Computed values

DFT (PBEsol) run on In2AlAs3 (P21) finished: theoretical widest band gap in the vicinity of the Fermi level = 0.347 eV, theoretical energy of the lowest unoccupied state relative to the highest occupied state = 0.347 eV
CAM-B3LYP run on cation-ordered rocksalt lithium orthoniobate, S_O defect (next to 3 Li and 3 Nb), site fraction 1/16 finished: theoretical widest band gap in the vicinity of the Fermi level = 7.639 eV, theoretical energy of the lowest unoccupied state relative to the highest occupied state = 7.639 eV
HSE03 run on Ge2BiSb3Te8 (Cm, monoclinic), V_Te⁰ defect (site 7 of 8), periodic cell with 42 atoms finished: theoretical widest band gap in the vicinity of the Fermi level = 0.486 eV, theoretical energy of the lowest unoccupied state relative to the highest occupied state = 0.486 eV
HSEsol run on chalcopyrite silver aluminum telluride, P_Ag defect, site fraction 1/8 finished: theoretical widest band gap in the vicinity of the Fermi level = 1.468 eV, theoretical energy of the lowest unoccupied state relative to the highest occupied state = 1.468 eV [experiment: undoped AgAlTe2 (chalcopyrite, I-42d): band gap 2.2 eV]
HSE06 hybrid DFT run on H2MnP2O7 (C2/c, monoclinic), Ge_P defect, site fraction 1/8 finished: theoretical widest band gap in the vicinity of the Fermi level = 2.100 eV, theoretical energy of the lowest unoccupied state relative to the highest occupied state = 1.275 eV, net spin magnetization integrated over the cell = 19 Bohr magnetons, maximum atom-resolved spin moment = 4.376 Bohr magnetons
HSE06+D3(BJ) run on Ga6TeSe2S3 (P3m1, trigonal) finished: theoretical widest band gap in the vicinity of the Fermi level = 0.964 eV, theoretical energy of the lowest unoccupied state relative to the highest occupied state = 0.964 eV
HSE06 hybrid DFT run on Mg3Nb6O11 (P-3m1, trigonal), Pb_Nb defect, site fraction 1/12 (remark: doubtful: the run may have ended in a false, metastable or unconverged electronic or spin state) finished: theoretical widest band gap in the vicinity of the Fermi level = 0.289 eV, theoretical energy of the lowest unoccupied state relative to the highest occupied state = 0.000 eV, net spin magnetization integrated over the cell = 0.500 Bohr magnetons, maximum atom-resolved spin moment = 0.075 Bohr magnetons
RS-DDH run on CaGe2O5 (Pbam), Se substituting for Ge (6-fold site), 1 in 8 finished: theoretical widest band gap in the vicinity of the Fermi level = 4.646 eV, theoretical energy of the lowest unoccupied state relative to the highest occupied state = 4.646 eV